Relaxed structures from a DFT study of the reaction Ga(C2H5)3(g) + H* → Ga(C2H5)2* + C2H6(g) (exchange with a surface group; the molecule's C atom bonds to the surface group's H atom, and the rest of the molecule stays on the surface) at a surface N adatom on H-covered AlN(0001)-2×2 with N adatoms

They can include metastable forms and reference structures, such as a clean host or a free molecule. Learned potentials proposed many of the starting structures, and made any amorphous part.

A slab (Al48B3C6F9GaH30N51), relaxed in r2SCAN+rVV10 with the first 45 atoms held:
148
Lattice="10.7519 0 0 -5.3759 9.3114 0 0 0 30" pbc="T T F"
F 3.006 1.156 6
F 8.248 2.026 6
F -0.502 3.026 6
F -2.37 4.259 6
F 2.872 5.129 6
F 4.874 6.13 6
F 3.006 7.363 6
F -2.504 8.233 6
F -0.502 9.234 6
B 3.584 0 6.457
B -1.792 3.104 6.457
B 3.584 6.208 6.457
H 8.96 0 6.987
H 0.896 1.552 6.987
H 6.272 1.552 6.987
H 3.584 3.104 6.987
H 0.896 4.656 6.987
H 6.272 4.656 6.987
H -1.792 6.208 6.987
H -4.48 7.76 6.987
H 0.896 7.76 6.987
N 3.584 0 7.997
N 8.96 0 7.997
N 0.896 1.552 7.997
N 6.272 1.552 7.997
N -1.792 3.104 7.997
N 3.584 3.104 7.997
N 0.896 4.656 7.997
N 6.272 4.656 7.997
N -1.792 6.208 7.997
N 3.584 6.208 7.997
N -4.48 7.76 7.997
N 0.896 7.76 7.997
Al 1.792 0 8.585
Al 7.168 0 8.585
Al -0.896 1.552 8.585
Al 4.48 1.552 8.585
Al 1.792 3.104 8.585
Al 7.168 3.104 8.585
Al -0.896 4.656 8.585
Al 4.48 4.656 8.585
Al -3.584 6.208 8.585
Al 1.792 6.208 8.585
Al -0.896 7.76 8.585
Al 4.48 7.76 8.585
N 7.177 0.007 10.458
N -0.892 1.55 10.476
N 4.481 1.564 10.466
N 1.802 3.111 10.469
N 7.163 3.107 10.474
N 4.473 4.644 10.476
N -0.888 4.661 10.463
N 1.792 6.194 10.48
N 7.164 6.21 10.469
N -0.903 7.748 10.465
N 4.483 7.762 10.463
N -3.595 9.31 10.473
Al 0.895 7.758 11.044
Al 3.586 0.009 11.066
Al 0.903 1.564 11.083
Al 6.262 1.557 11.085
Al -1.787 3.117 11.083
Al 3.589 3.098 11.131
Al 0.884 4.645 11.113
Al 6.256 4.654 11.084
Al -1.79 6.189 11.093
Al 3.599 6.211 11.094
Al 6.257 7.763 11.102
Al 3.601 9.302 11.092
N 3.59 0.01 12.947
N 0.914 1.583 12.946
N 6.239 4.658 12.947
N 0.894 7.768 12.887
N 6.263 1.551 12.959
N -1.786 3.131 12.978
N 3.596 3.083 13.037
N 0.872 4.641 13.008
N -1.795 6.174 12.975
N 3.609 6.222 12.998
N 6.248 7.767 12.988
N 3.614 9.297 12.975
Al 1.791 0.021 13.534
Al -0.876 1.567 13.539
Al 7.155 3.118 13.535
Al 1.784 6.226 13.498
Al 7.148 6.197 13.546
Al -0.892 7.75 13.497
Al 1.801 9.302 13.504
Al 1.8 3.109 13.646
Al 4.472 4.653 13.641
Al 4.501 1.514 13.674
Al -0.905 4.657 13.71
Al 4.483 7.767 13.71
N 1.758 6.27 15.314
N -0.876 7.725 15.333
N 1.815 9.277 15.339
N 1.783 0.052 15.377
N -0.848 1.582 15.38
N 7.132 3.139 15.377
N 7.12 6.181 15.386
N 4.45 4.642 15.549
N 4.55 1.432 15.648
N 1.82 3.124 15.552
N -0.916 4.666 15.805
N 4.484 7.782 15.805
Al 0.878 7.79 15.926
Al 8.889 0.174 16.125
Al 6.473 1.522 16.085
Al 0.893 1.553 16.06
Al 8.854 2.955 16.14
Al 6.273 4.657 16.062
Al -1.903 6.359 16.126
Al -4.295 7.779 16.14
Al -1.864 9.124 16.084
Al 3.628 3.029 16.21
Al 1.043 4.744 16.162
Al 3.436 6.126 16.161
N 8.062 1.539 17.306
N -2.67 7.76 17.306
N 2.253 5.41 17.638
H 0.834 7.853 17.566
H 0.811 1.374 17.676
H 6.465 4.634 17.677
H 1.746 6.289 17.832
C 3.714 2.885 18.22
H 8.05 1.544 18.319
H -2.667 7.775 18.319
H 2.657 2.879 18.532
H 4.233 3.811 18.517
H 3.965 0.751 18.628
H 5.475 1.659 18.616
H -0.066 3.356 18.583
H 5.217 6.385 18.592
C 4.417 1.712 18.899
H 3.985 7.585 19.023
H -0.488 5.011 19.058
C -0.231 4.018 19.442
Ga 2.589 4.838 19.447
C 4.71 6.873 19.433
H 4.393 1.765 19.992
H -1.114 3.638 19.965
H 5.471 7.459 19.959
C 1.008 4.056 20.337
C 4.043 5.837 20.336
H 1.248 3.05 20.691
H 4.787 5.134 20.721
H 0.81 4.651 21.235
H 3.608 6.324 21.215

A slab (Al48B3C6F9GaH30N51), relaxed in r2SCAN+rVV10 with the first 45 atoms held:
148
Lattice="10.7519 0 0 -5.3759 9.3114 0 0 0 30" pbc="T T F"
F 3.006 1.156 6
F 8.248 2.026 6
F -0.502 3.026 6
F -2.37 4.259 6
F 2.872 5.129 6
F 4.874 6.13 6
F 3.006 7.363 6
F -2.504 8.233 6
F -0.502 9.234 6
B 3.584 0 6.457
B -1.792 3.104 6.457
B 3.584 6.208 6.457
H 8.96 0 6.987
H 0.896 1.552 6.987
H 6.272 1.552 6.987
H 3.584 3.104 6.987
H 0.896 4.656 6.987
H 6.272 4.656 6.987
H -1.792 6.208 6.987
H -4.48 7.76 6.987
H 0.896 7.76 6.987
N 3.584 0 7.997
N 8.96 0 7.997
N 0.896 1.552 7.997
N 6.272 1.552 7.997
N -1.792 3.104 7.997
N 3.584 3.104 7.997
N 0.896 4.656 7.997
N 6.272 4.656 7.997
N -1.792 6.208 7.997
N 3.584 6.208 7.997
N -4.48 7.76 7.997
N 0.896 7.76 7.997
Al 1.792 0 8.585
Al 7.168 0 8.585
Al -0.896 1.552 8.585
Al 4.48 1.552 8.585
Al 1.792 3.104 8.585
Al 7.168 3.104 8.585
Al -0.896 4.656 8.585
Al 4.48 4.656 8.585
Al -3.584 6.208 8.585
Al 1.792 6.208 8.585
Al -0.896 7.76 8.585
Al 4.48 7.76 8.585
N 7.171 0.006 10.468
N 9.852 1.544 10.473
N 4.485 1.559 10.463
N 1.796 3.11 10.466
N 7.163 3.096 10.474
N 4.477 4.649 10.472
N -0.893 4.663 10.462
N -3.58 6.214 10.466
N 1.788 6.202 10.476
N -0.898 7.753 10.476
N 4.484 7.768 10.462
N -3.587 9.305 10.473
Al 3.59 0.013 11.084
Al 0.895 1.55 11.065
Al 6.258 1.552 11.106
Al -1.785 3.115 11.084
Al 3.593 3.092 11.103
Al 0.881 4.656 11.1
Al 6.271 4.655 11.065
Al -1.784 6.196 11.102
Al 3.593 6.219 11.081
Al 0.896 7.76 11.071
Al 6.258 7.761 11.103
Al 3.592 9.3 11.106
N 0.896 1.554 12.915
N 6.273 4.659 12.915
N 0.898 7.763 12.93
N 3.597 0.026 12.981
N 6.248 1.549 12.997
N -1.778 3.128 12.979
N 3.597 3.082 12.99
N 0.87 4.653 12.987
N -1.78 6.186 12.99
N 3.602 6.231 12.976
N 6.247 7.76 12.989
N 3.593 9.29 12.996
Al 1.786 0.014 13.541
Al -0.883 1.555 13.543
Al 1.786 3.09 13.545
Al 7.164 3.119 13.54
Al 4.495 4.659 13.542
Al 1.795 6.211 13.527
Al 7.16 6.197 13.549
Al -0.892 7.763 13.537
Al 1.789 9.305 13.559
Al 4.479 1.554 13.718
Al -0.897 4.655 13.714
Al 4.481 7.76 13.72
N 1.776 0.034 15.382
N -0.862 1.556 15.384
N 1.775 3.072 15.385
N 7.151 3.14 15.378
N 4.516 4.659 15.384
N 1.787 6.227 15.372
N 7.151 6.181 15.39
N -0.867 7.764 15.387
N 1.772 9.277 15.419
N 4.481 1.557 15.828
N -0.893 4.662 15.816
N 4.482 7.763 15.808
Al 0.894 7.737 15.925
Al 0.895 1.553 16.018
Al 6.272 4.658 16.018
Al 8.869 2.952 16.146
Al 3.491 3.269 16.149
Al 1.084 4.65 16.148
Al -4.297 7.765 16.146
Al 8.878 0.168 16.171
Al 6.459 1.57 16.162
Al 3.502 6.05 16.154
Al -1.89 6.369 16.159
Al -1.891 9.162 16.155
N 8.071 1.586 17.326
N 2.685 4.658 17.327
N -2.687 7.77 17.331
H 0.894 1.546 17.646
H 6.271 4.649 17.647
H 0.839 7.545 17.585
H 8.057 1.578 18.339
H 2.682 4.666 18.34
H -2.698 7.771 18.344
H -0.471 5.328 18.528
H 5.621 0.801 18.629
H 3.766 7.064 18.651
H 3.784 8.825 18.695
Ga 1.368 7.857 19.244
C 3.374 7.936 19.193
C 5.68 0.209 19.554
C -0.57 5.6 19.587
H -1.395 6.314 19.651
H -0.73 9.234 19.782
H -0.886 4.693 20.112
H 1.522 5.434 20.103
C 0.729 6.189 20.132
H 7.26 1.412 20.468
C 3.906 7.887 20.632
C 6.236 1.086 20.678
H 4.999 7.864 20.674
H 5.64 1.987 20.848
H 0.596 6.429 21.193
H 3.542 7 21.157
H 3.578 8.757 21.208
H 6.272 0.539 21.624

A slab (Al48B3C6F9GaH30N51), relaxed in r2SCAN+rVV10 with the first 45 atoms held:
148
Lattice="10.7519 0 0 -5.3759 9.3114 0 0 0 30" pbc="T T F"
F 3.006 1.156 6
F 8.248 2.026 6
F -0.502 3.026 6
F -2.37 4.259 6
F 2.872 5.129 6
F 4.874 6.13 6
F 3.006 7.363 6
F -2.504 8.233 6
F -0.502 9.234 6
B 3.584 0 6.457
B -1.792 3.104 6.457
B 3.584 6.208 6.457
H 8.96 0 6.987
H 0.896 1.552 6.987
H 6.272 1.552 6.987
H 3.584 3.104 6.987
H 0.896 4.656 6.987
H 6.272 4.656 6.987
H -1.792 6.208 6.987
H -4.48 7.76 6.987
H 0.896 7.76 6.987
N 3.584 0 7.997
N 8.96 0 7.997
N 0.896 1.552 7.997
N 6.272 1.552 7.997
N -1.792 3.104 7.997
N 3.584 3.104 7.997
N 0.896 4.656 7.997
N 6.272 4.656 7.997
N -1.792 6.208 7.997
N 3.584 6.208 7.997
N -4.48 7.76 7.997
N 0.896 7.76 7.997
Al 1.792 0 8.585
Al 7.168 0 8.585
Al -0.896 1.552 8.585
Al 4.48 1.552 8.585
Al 1.792 3.104 8.585
Al 7.168 3.104 8.585
Al -0.896 4.656 8.585
Al 4.48 4.656 8.585
Al -3.584 6.208 8.585
Al 1.792 6.208 8.585
Al -0.896 7.76 8.585
Al 4.48 7.76 8.585
N 7.171 0.006 10.469
N 9.853 1.546 10.473
N 4.483 1.559 10.462
N 1.796 3.11 10.466
N 7.164 3.097 10.472
N 4.476 4.649 10.473
N -0.893 4.662 10.462
N -3.581 6.214 10.466
N 1.788 6.201 10.476
N -0.899 7.753 10.475
N 4.484 7.766 10.462
N -3.588 9.304 10.473
Al 3.589 0.013 11.083
Al 0.895 1.551 11.066
Al 6.256 1.556 11.102
Al -1.786 3.115 11.084
Al 3.592 3.093 11.104
Al 0.881 4.655 11.102
Al 6.271 4.654 11.066
Al -1.785 6.195 11.102
Al 3.593 6.219 11.083
Al 0.895 7.758 11.069
Al 6.258 7.761 11.104
Al 3.595 9.3 11.102
N 0.898 1.554 12.917
N 6.273 4.658 12.917
N 0.897 7.762 12.927
N 3.596 0.026 12.979
N 6.245 1.555 12.989
N -1.779 3.127 12.98
N 3.596 3.083 12.991
N 0.869 4.653 12.989
N -1.782 6.184 12.99
N 3.6 6.231 12.98
N 6.247 7.76 12.992
N 3.599 9.29 12.989
Al 1.786 0.014 13.545
Al 7.167 0 13.537
Al -0.881 1.556 13.543
Al 1.785 3.091 13.55
Al 7.163 3.119 13.544
Al 4.494 4.658 13.545
Al 1.793 6.211 13.531
Al -0.895 7.763 13.533
Al 7.16 6.196 13.551
Al 4.478 1.553 13.717
Al -0.898 4.654 13.716
Al 4.481 7.76 13.717
N 1.776 0.032 15.386
N -0.86 1.555 15.384
N 1.775 3.074 15.39
N 7.152 3.137 15.386
N 4.515 4.657 15.387
N 1.78 6.231 15.379
N 7.15 6.178 15.391
N -0.87 7.763 15.381
N 1.781 9.292 15.383
N 4.481 1.553 15.828
N -0.895 4.658 15.825
N 4.48 7.762 15.828
Al 0.897 7.762 15.897
Al 0.896 1.552 16.021
Al 6.272 4.656 16.023
Al 8.876 0.166 16.159
Al 6.457 1.561 16.158
Al 8.868 2.944 16.152
Al 3.491 3.267 16.155
Al 1.08 4.652 16.158
Al 3.497 6.048 16.157
Al -1.889 6.367 16.159
Al -4.293 7.762 16.154
Al -1.889 9.158 16.161
N 8.068 1.555 17.331
N 2.684 4.661 17.334
N -2.685 7.763 17.333
H 0.901 7.763 17.531
H 0.892 1.547 17.649
H 6.27 4.649 17.651
H 8.057 1.553 18.344
H 2.686 4.67 18.347
H -2.677 7.751 18.346
H -0.658 5.815 18.632
H 5.571 0.896 18.728
H 3.304 7.199 18.754
Ga 0.864 7.784 19.273
H 4.212 0.094 19.489
H 3.251 8.761 19.544
C 5.3 0.217 19.55
C -0.181 6.104 19.581
C 2.839 7.746 19.588
H 0.49 5.274 19.83
H -1.942 7.071 20.437
C -1.258 6.246 20.657
H -1.867 5.345 20.772
C 5.68 0.874 20.88
C 3.238 7.076 20.905
H 6.763 1.009 20.962
H 5.22 1.857 21.014
H 2.826 6.066 20.983
H 4.322 6.994 21.025
H -0.816 6.464 21.632
H 5.374 0.256 21.728
H 2.861 7.638 21.764

A slab (Al48B3C4F9GaH24N51), relaxed in r2SCAN+rVV10 with the first 45 atoms held:
140
Lattice="10.7519 0 0 -5.3759 9.3114 0 0 0 30" pbc="T T F"
F 3.006 1.156 6
F 8.248 2.026 6
F -0.502 3.026 6
F -2.37 4.259 6
F 2.872 5.129 6
F 4.874 6.13 6
F 3.006 7.363 6
F -2.504 8.233 6
F -0.502 9.234 6
B 3.584 0 6.457
B -1.792 3.104 6.457
B 3.584 6.208 6.457
H 8.96 0 6.987
H 0.896 1.552 6.987
H 6.272 1.552 6.987
H 3.584 3.104 6.987
H 0.896 4.656 6.987
H 6.272 4.656 6.987
H -1.792 6.208 6.987
H -4.48 7.76 6.987
H 0.896 7.76 6.987
N 3.584 0 7.997
N 8.96 0 7.997
N 0.896 1.552 7.997
N 6.272 1.552 7.997
N -1.792 3.104 7.997
N 3.584 3.104 7.997
N 0.896 4.656 7.997
N 6.272 4.656 7.997
N -1.792 6.208 7.997
N 3.584 6.208 7.997
N -4.48 7.76 7.997
N 0.896 7.76 7.997
Al 1.792 0 8.585
Al 7.168 0 8.585
Al -0.896 1.552 8.585
Al 4.48 1.552 8.585
Al 1.792 3.104 8.585
Al 7.168 3.104 8.585
Al -0.896 4.656 8.585
Al 4.48 4.656 8.585
Al -3.584 6.208 8.585
Al 1.792 6.208 8.585
Al -0.896 7.76 8.585
Al 4.48 7.76 8.585
N 7.171 0.007 10.466
N 9.853 1.545 10.473
N 4.483 1.56 10.463
N 1.796 3.11 10.467
N 7.164 3.097 10.474
N 4.476 4.648 10.474
N -0.892 4.663 10.463
N -3.58 6.213 10.466
N 1.788 6.2 10.474
N -0.9 7.753 10.473
N 4.483 7.767 10.463
N -3.587 9.304 10.474
Al 3.592 0.012 11.084
Al 0.896 1.551 11.066
Al 6.257 1.553 11.104
Al -1.785 3.115 11.083
Al 3.593 3.092 11.105
Al 0.882 4.656 11.103
Al 6.271 4.654 11.066
Al -1.784 6.197 11.104
Al 3.591 6.218 11.084
Al 0.895 7.759 11.065
Al 6.257 7.76 11.102
Al 3.592 9.301 11.103
N 0.898 1.554 12.917
N 6.273 4.657 12.918
N 0.897 7.763 12.916
N 3.6 0.025 12.98
N 6.245 1.551 12.992
N -1.777 3.127 12.979
N 3.595 3.083 12.996
N 0.871 4.653 12.992
N -1.781 6.188 12.992
N 3.599 6.23 12.98
N 6.247 7.757 12.988
N 3.595 9.292 12.992
Al 1.789 0.01 13.535
Al -0.881 1.555 13.543
Al 7.165 3.115 13.538
Al 4.494 4.659 13.546
Al 1.788 6.221 13.535
Al 7.16 6.196 13.549
Al -0.882 7.763 13.544
Al 1.784 9.3 13.549
Al 1.785 3.091 13.552
Al 4.479 1.553 13.715
Al -0.898 4.657 13.714
Al 4.48 7.761 13.714
N 1.781 0.023 15.374
N -0.855 1.555 15.388
N 1.771 3.068 15.398
N 7.156 3.129 15.379
N 4.521 4.657 15.393
N 1.774 6.245 15.375
N 7.149 6.173 15.393
N -0.86 7.765 15.389
N 1.771 9.282 15.393
N 4.477 1.559 15.844
N -0.896 4.661 15.811
N 4.48 7.764 15.803
Al 0.903 1.537 16.015
Al 6.279 4.645 16.016
Al 0.897 7.757 16.016
Al 8.87 0.162 16.141
Al 8.871 2.947 16.144
Al 1.086 4.662 16.135
Al 3.489 6.051 16.14
Al -1.883 6.369 16.144
Al -4.297 7.761 16.14
Al -1.886 9.153 16.15
Al 6.458 1.556 16.151
Al 3.482 3.284 16.156
N 8.067 1.554 17.332
N 2.675 4.695 17.347
N -2.689 7.761 17.333
H 0.937 1.476 17.643
H 6.293 4.595 17.648
H 0.918 7.71 17.655
H 8.078 1.56 18.345
H -2.702 7.764 18.346
H -0.178 3.431 18.418
H 5.145 6.519 18.519
H 3.839 7.691 18.788
Ga 2.541 4.845 19.195
H -0.582 4.985 19.171
C 4.546 7.02 19.288
C -0.26 3.958 19.375
H -1.068 3.468 19.927
H 5.235 7.651 19.86
C 1.073 3.903 20.12
C 3.825 5.994 20.156
H 1.371 2.857 20.253
H 4.552 5.339 20.648
H 3.278 6.489 20.965
H 0.972 4.325 21.123
